DFT results

C9H5N [P-1, triclinic], +1.5% equibiaxial strain in (001) / LC-ωPBE / computed smallest direct gap: 9.184 eV